Computed values

WSSe bilayer sliding from AbA BcB to AbA CaC stacking, lower layer Se-W-S and upper layer S-W-Se from the bottom, vertical pressure Pz = 8 GPa, site labels in bottom-up order, uppercase anions | optB86b-vdW (remark: not checked against measurements; sensitive to the choice of valence shells) | Frenkel-Kontorova shear soliton energy: 1.882 eV/nm | tensile domain wall energy γDW from the Frenkel-Kontorova model: 2.963 eV/nm | tensile soliton width (Frenkel-Kontorova model): 3.35 nm
bilayer of WSiGeN4 (N-Si-N-W-N-Ge-N from the bottom) on WSiGeN4 (N-Ge-N-W-N-Si-N from the bottom) sliding from AbBcBbA BcCaCcB to AbBcBbA CaAbAaC stacking, atomic planes listed from the bottom, A/B/C for anions and a/b/c for cations | r²SCAN+rVV10 (remark: not checked against measurements) | Frenkel-Kontorova shear soliton energy: 1.719 eV/nm | tensile domain wall energy γDW from the Frenkel-Kontorova model: 2.892 eV/nm | tensile soliton width (Frenkel-Kontorova model): 11.30 nm
a bilayer of MoSSe (Se-Mo-S from the bottom) on MoSSe (S-Mo-Se from the bottom) sliding from AbA BcB to AbA CaC stacking, under a vertical pressure of 1 GPa, sites lettered from the bottom, anions in capitals | DFT (LDA) (remark: not checked against measurements) | Frenkel-Kontorova shear soliton energy: 1.196 eV/nm | tensile domain wall energy γDW from the Frenkel-Kontorova model: 1.912 eV/nm | tensile soliton width (Frenkel-Kontorova model): 5.00 nm
α-In2Se3-prototype In2Te3 bilayer (top layer fourfold side down, bottom layer fourfold side up) sliding from AcBbA BcCaB to AcBbA CaAbC, atomic planes listed from the bottom, A/B/C for anions and a/b/c for cations | optB86b-vdW (remark: not checked against measurements; a layer's own planes slip at some shifts, so it may keep its form only by symmetry; sensitive to the choice of valence shells) | Frenkel-Kontorova shear soliton energy: 0.622 eV/nm | tensile domain wall energy γDW from the Frenkel-Kontorova model: 1.148 eV/nm | tensile soliton width (Frenkel-Kontorova model): 5.68 nm
bilayer of PtSSe (S-Pt-Se from the bottom) on PtSSe (Se-Pt-S from the bottom) sliding from AcB CaB to AcB AbC stacking, atomic planes listed from the bottom, A/B/C for anions and a/b/c for cations | r²SCAN+rVV10 (remark: not checked against measurements) | Frenkel-Kontorova shear soliton energy: 0.947 eV/nm | tensile domain wall energy γDW from the Frenkel-Kontorova model: 1.569 eV/nm | tensile soliton width (Frenkel-Kontorova model): 5.02 nm